DFT results

| compound | space group | system | theory | remark | result |
|---|---|---|---|---|---|
| ScSrP | P4/nmm | (100) surface, 4.2 Å film | MS1 | - | density of states within about 0.2 eV of the Fermi level 1.033 states/eV per atom |
| GaSI | Pmn2₁ | neutral sulfur vacancy, 36-atom cell | r2SCAN+D3(BJ) | - | mean outward shift of the defect site's first shell of neighbours -0.346 Å; largest shift of a host atom 0.700 Å |
| TiBaO₃ | C222₁ | lutetium substitutional on barium (site 1 of 2), 1 in 6 | HSE06 hybrid DFT | - | calculated gap between filled and empty levels 0.000 eV |
| V₂CaO₆ | C2/m | selenium substitutional on oxygen (site 1 of 3), 1 in 36 | SOGGA | - | substitution energy 3.27 eV |
| AlGaSb₂ | I-42d | boron substitutional on aluminum, 1 in 10 | HSE06 hybrid DFT | doubtful: it includes the strain energy of another functional's geometry | substitution energy 1.97 eV |
| Al₂Y₄O | I4/mmm | - | MACE-MPA-0 (machine-learned potential) | - | bulk modulus 63 GPa |
| GaInB₂As₄ | P1 | (010) surface, 7.4 Å film | DFT (PBEsol) | - | electron affinity 4.58 eV |
| Mg₆S₅Se | C2/m | - | SCAN+rVV10 | - | volume 17.8 Å³ per atom |
| Si₆C₅Ge | P-4m2 | neutral carbon vacancy (site 3 of 3), 48-atom cell | rSCAN | doubtful: the cell's symmetry or starting geometry may have kept it from a lower structure | density of states within about 0.4 eV of the Fermi level 0.150 states/eV per atom |
| Pb₆S₂SeTe₃ | C2 | neutral selenium on the sulfur site (site 1 of 2), 36-atom cell, from the pure elements | vdW-DF2 | doubtful: it includes the strain energy of another functional's geometry | formation energy 0.44 eV |
| Zn₄STe₃ | I-42m | (100) surface, 8.8 Å film | r2SCAN meta-GGA | - | electron affinity 3.73 eV |
| PtIrCaSi₂ | Cmme | ruthenium substitutional on iridium, 1 in 6 | MS1 | doubtful: it includes the strain energy of another functional's geometry | substitution energy 0.45 eV |